Calculated properties

HSE06 gives a B substitutional on C in 3C-SiC (F-43m) (3C polytype, charge 0, spin 1/2, about C1 symmetry, nucleus: C with 4 Si at 1.88 to 1.90 Å, 3.14 Å from the atom with the most spin) an isotropic ¹³C hyperfine coupling a of 10.1 MHz, an axial ¹³C hyperfine coupling b (A∥ = a + 2b) of 5.72 MHz, a net spin on the atom (in its Voronoi cell) of 0.051 electrons, a net s spin on the atom (in its PAW sphere) of 0.002 electrons and a net p spin on the atom (in its PAW sphere) of 0.030 electrons.
DD-PBE0 on HSE06 geometries gives substitutional N in C (Fd-3m) (charge 0, spin 1/2, about C3v symmetry, nucleus: C with 4 C at 1.53 to 1.55 Å, 2.35 Å from the atom with the most spin, mean of 3 alike) an isotropic ¹³C hyperfine coupling a of 35.4 MHz, an axial ¹³C hyperfine coupling b (A∥ = a + 2b) of 2.99 MHz and a net spin on the atom (in its Voronoi cell) of 0.029 electrons.